Simulation summary

crystal & space group & case & functional & remark & surface energy [J/m2] \\
\hline
trigonal CsYMnBr$_6$ (11-20) & P312 & 3.5 Å slab & r2SCAN+rVV10 & - & 0.21 \\
BaPdAlSi2 & I-4m2 & (100) surface, 4.3 Å film & HSE06 & doubtful: it includes the strain energy of another functional's geometry & 0.84 \\